We ran r²SCAN+rVV10 on Ge2TeBr2 in R-3m, No. 166 and found that its formation energy per atom is -0.31 eV atom⁻¹.

When HgCdPb3 in I4mm, No. 107 is calculated with r2SCAN, the formation energy per atom is 0.02 eV atom⁻¹.

We ran r²SCAN+D3 on (HF)3(NF3) in P1 and found that its formation energy per atom is -1.20 eV atom⁻¹.

When NaW2O6F in Imma, No. 74 is calculated with r2SCAN, the formation energy per atom is -2.29 eV atom⁻¹.